DFT results

formula & case & functional & remark & result \\
\hline
elementary step CH3CHC* + * → CH2CHC* + H* on TaSi2(10-12) with Si termination & - & r2SCAN+rVV10//rev-vdW-DF2 & not checked against measurements; the surface itself rearranges & energy of reaction with all species adsorbed separately -0.14 eV \\
pristine IrO2(110) surface & etch step HF(g) → F (on 1 Ir) + H (on 1 O) (HF splitting its H-F bond, starting over Ir and O), 1.20 nm² slab cell & r2SCAN+rVV10 & not checked against measurements & energy change from the separated reactants to the product -2.40 eV \\
hydroxylated monoclinic HfO2(-111), with 2.3 terminal OH, 2.3 bridging OH and 2.3 H2O per nm² & etch step *Hf + *OH + HI(g) → *Hf-I + H2O(g) (HI turning OH into H2O), 1.31 nm² cell & HSE06-D3(BJ)//r2SCAN+rVV10 & not checked against measurements & ΔE_rxn (separated reactants → separated products) -0.79 eV; reaction energy with products still adsorbed, relative to the separated reactants -1.86 eV; desorption energy of the product molecule 1.07 eV \\
Cu2O(100) surface bearing 5.6 bridging OH groups per nm², representing the native oxide of copper & reaction RuCp2 → C10H9Ru* + H* (by C-H scission, and then H2O leaves to the gas, taking the surface's OH with it; RuCp2 = bis(cyclopentadienyl)ruthenium), in-plane cell area 1.43 nm² & rev-vdW-DF2//r2SCAN+rVV10 & not checked against measurements & ΔE_rxn (separated reactants → separated products) -0.22 eV \\
hydroxylated monoclinic ZrO2(-111), with 4.5 bridging OH per nm² & reaction Hf(NEtMe)4 → Hf(NEtMe)3* + NEtMe* (with further changes of bonds; Hf(NEtMe)4 = tetrakis(ethylmethylamido)hafnium), 1.33 nm² cell & HSE06-D3(BJ)//r2SCAN+rVV10 & not checked against measurements; other bonds change too & ΔE_rxn (separated reactants → adsorbed products, surface annealed) -4.94 eV \\
the reaction CH3CC* → CH2CC* + H* on Si-terminated CoSi2(111) & - & RPBE//rev-vdW-DF2 & not checked against measurements & energy of reaction with all species adsorbed separately 0.52 eV \\
Si(110), with one H on each top Si atom & reaction Si-H* + SnCl4 → Si-SnCl3* + HCl, 1.25 nm² cell & rev-vdW-DF2//r2SCAN+rVV10 & not checked against measurements & ΔE_r for forming the adsorbed products from the non-interacting reactants -0.40 eV; ΔE_rxn (separated reactants → separated products) -0.14 eV; desorption energy E_des of the gas-phase product 0.26 eV \\
Pt(111) (clean surface) & reaction [C4H9S]* + HfCl4 → Cl* + [C4H9S]HfCl3 at a full inhibitor layer of butanethiol (bound by BuSH → C4H9S* + ½ H2; 5.4 per nm²), in-plane cell area 1.67 nm² & rev-vdW-DF2//r2SCAN+rVV10 & not checked against measurements; the separated products may be too high & ΔE_rxn (separated reactants → separated products) 1.67 eV \\
Ru(0001) (clean surface) & reaction HfCp2Me2 → Hf(C5H5)2Me* + Me* (HfCp2Me2 = bis(cyclopentadienyl)dimethylhafnium), in-plane cell area 1.01 nm² & optB88-vdW//r2SCAN+rVV10 & not checked against measurements & ΔE_r for forming the adsorbed products from the non-interacting reactants -2.42 eV \\
the reaction RuF* + H* → Ru* + HF* on Al-terminated RuAl(100) & - & rev-vdW-DF2 & this method puts whole depositions too far uphill & energy of reaction with all species adsorbed separately 1.14 eV \\
the reaction Al(CH3)2* + MoO2I2* → Al(CH3)2I* + MoO2I* on Mo(321) & - & optB88-vdW//rev-vdW-DF2 & this method puts whole depositions too far uphill & energy of reaction with all species adsorbed separately 0.43 eV \\
reaction Rh(EtCp)(cod)* → Rh(cyclo[CCH2CH2CHCHCH2CH2CH])(EtCp)* + H* on Rh(211) & cod: 1,5-cyclooctadiene & r2SCAN+rVV10//rev-vdW-DF2 & this method puts whole depositions too far uphill; the slab's lower magnetic state isn't used & energy of reaction with all species adsorbed separately -0.36 eV \\
glassy SiO_x at x = 1.75 (Si40O70 structural model) & reaction Si-Si + H2O → Si-OH + H-Si of one molecule with one Si-Si bond, 3-bond average, typical sites & PBE0-D3(BJ) on r2SCAN+rVV10 geometries & the same calculation in r2SCAN+rVV10 missed its lab check on reaction energies; the glass is a bond-switching model; many such bonds gave no path & energy of the product minus that of the free molecule plus the empty glass -0.17 eV \\
reaction chd* → cyclo[CH2CHCHCHCHCH]* + H* on Mo/N-terminated β-Mo2N(001) & chd: 1,3-cyclohexadiene & r2SCAN+rVV10//rev-vdW-DF2 & not checked against measurements & energy of reaction with all species adsorbed separately -0.28 eV \\
bare TiN(100) & reaction [C4H9S]* + Ru(dmbd)(CO)3 → [C4H9S]Ru(dmbd)(CO)2* + CO (Ru(dmbd)(CO)3 = tricarbonyl(2,3-dimethylbutadiene)ruthenium) at a full inhibitor layer of butanethiol (bound by BuSH → C4H9S* + ½ H2; 5.6 per nm²), less one molecule per cell,, 1.78 nm² cell & rev-vdW-DF2//r2SCAN+rVV10 & not checked against measurements; a spectator ligand has slipped on or left its metal; the reference layer relaxed to a lower form & ΔE_r for forming the adsorbed products from the non-interacting reactants 2.27 eV \\
reaction step NiCl2* + Al(N(CH3)2)3* → NiCl* + Al(N(CH3)2)3Cl* on NiAl(110) with both Al and Ni in the terminating layer & - & rev-vdW-DF2 & this method puts whole depositions too far uphill & energy of reaction with all species adsorbed separately 0.26 eV \\
reaction HCl* → Cl* + H* on Al-terminated θ-CuAl2(001) precovered with 5.5 Cl per nm² & slab cell with a surface area of 1.46 nm² & RPBE//rev-vdW-DF2 & not checked against measurements; an adsorbed state may be short-lived & energy of reaction with all species adsorbed separately -0.58 eV \\
bare W(110) & reaction MoOCl4 → MoOCl3* + Cl* (dissociative adsorption), 1.13 nm² cell & rev-vdW-DF2//r2SCAN+rVV10 & not checked against measurements & energy change on going from the separated reactants to the product -6.26 eV \\
surface reaction (CH3)3CNH2_ads → CH3C(CH2)(CH3)NH2_ads + H_ads on single-crystal Cu(111) & - & r2SCAN+rVV10//rev-vdW-DF2 & not checked against measurements & energy of reaction with all species adsorbed separately 0.67 eV \\
amorphous SiO2 with 4.1 OH per nm² & reaction [C2F3O2]* + Hf(NMe2)4 → NMe2* + [C2F3O2]Hf(NMe2)3 (Hf(NMe2)4 = tetrakis(dimethylamido)hafnium) at a full inhibitor layer of CF3COOH (bound by CF3COOH + OH* → C2O2F3* + H2O; 3.4 per nm²), less one molecule per cell,, 1.45 nm² cell & optB88-vdW//r2SCAN+rVV10 & not checked against measurements; one patch of a glass that a learned potential made; the slab has a lower form & ΔE_r for forming the adsorbed products from the non-interacting reactants -1.48 eV \\
clean NiSi(010) facet (space group No. 62 in the Pnma setting, shortest lattice vector b) & reaction HfCl4 → HfCl3* + Cl* at a full inhibitor layer of butanethiol (bound by BuSH → C4H9S* + H*; 4.4 per nm²), less one molecule per cell,, in-plane cell area 1.13 nm² & rev-vdW-DF2//r2SCAN+rVV10 & not checked against measurements; other bonds change too; the reference layer relaxed to a lower form; the slab has a lower form & ΔE_r for forming the adsorbed products from the non-interacting reactants -0.62 eV \\
reaction Co(tmeda)Cl2* → Co(tmeda)Cl* + Cl* on Co/Si-terminated CoSi(100) & tmeda: tetramethylethylenediamine & optB88-vdW//rev-vdW-DF2 & this method puts whole depositions too far uphill & energy of reaction with all species adsorbed separately 0.26 eV \\
hydrogen-passivated (2×1) reconstruction of the germanium (001) surface, outside the reaction site & reaction SiH2* → Si* + H2(g) (elimination from an adsorbed fragment; the group's H leaves with one of its own H atoms) bridging the two atoms of one dimer (Ge and Ge), in-plane supercell area 2.56 nm² & HSE06-D3(BJ)//r2SCAN+rVV10 & not checked against measurements & reaction energy ΔE_r to the isolated products 1.46 eV; reaction energy, final state = products on the surface before desorption 1.40 eV; desorption energy E_des (gaseous product) 0.06 eV \\
TiF* ⟶ Ti* + F* dissociation on the Si-terminated (111) facet of TiSi2 (C54 phase) & - & RPBE//rev-vdW-DF2 & this method puts whole depositions too far uphill & energy of reaction with all species adsorbed separately 1.00 eV \\
the reaction Al(CH3)3Cl* → Al(CH3)3* + Cl* on Al/Ir-terminated IrAl(110) & - & RPBE//rev-vdW-DF2 & this method puts whole depositions too far uphill; a bond is so stretched that an adsorbate may be little more than its pieces & energy of reaction with all species adsorbed separately -0.57 eV \\
the reaction CH2C* → CHC* + H* on Ru/Si-terminated CsCl-type RuSi(110) & - & RPBE//rev-vdW-DF2 & not checked against measurements & energy of reaction with all species adsorbed separately 0.91 eV \\
reaction of adsorbed Zn(C2H5) with adsorbed H to form adsorbed Zn and adsorbed C2H6 on Ni(111) & - & optB88-vdW//rev-vdW-DF2 & this method puts whole depositions too far uphill & energy of reaction with all species adsorbed separately -0.10 eV \\
the reaction O3* → O2* + O* on Ir(111) & - & optB88-vdW//rev-vdW-DF2 & not checked against measurements & energy of reaction with all species adsorbed separately -2.23 eV \\
amorphous Si3N4 with 4.3 NH2 and 4.3 NH per nm², carrying the product of Ru(dmbd)(CO)3 → Ru(dmbd)(CO)2* + CO & reaction Ru(dmbd)(CO)2* + H2 → RuH(CO)2(dmbd·H)*, 1.16 nm² cell & r2SCAN+rVV10 & not checked against measurements; its edge-sharing tetrahedra may be unusually reactive; one patch of a glass that a learned potential made; the slab has a lower form & ΔE_r for forming the adsorbed products from the non-interacting reactants 0.07 eV \\
elementary step AlH2Cl* + * → AlH2* + Cl* on Al3Ti(110) with Al termination & - & rev-vdW-DF2 & this method puts whole depositions too far uphill & energy of reaction with all species adsorbed separately 0.30 eV \\
dissociation of adsorbed WO2Cl into WOCl* and O* on Si-terminated t-WSi2(112) (tetragonal) & - & RPBE//rev-vdW-DF2 & this method puts whole depositions too far uphill; the surface itself rearranges & energy of reaction with all species adsorbed separately 0.09 eV \\
non-crystalline TiO2 & reaction Ti-O + H2 → Ti-H + H-O of one molecule with one Ti-O bond, single reaction site picked for a low TS: breaking bond 1.83 Å, first shell of attacked Ti 6 O, first shell of leaving O 2 Ti, angle at leaving atom 146° & r2SCAN+rVV10 & this method missed its lab check on reaction energies; a learned potential made the glass; other bonds change too; the search is unsure in glasses with a metal; reducing the cations instead may be far more favourable; the attacked bond doesn't fully break & energy of the product minus that of the free molecule plus the empty glass 0.78 eV \\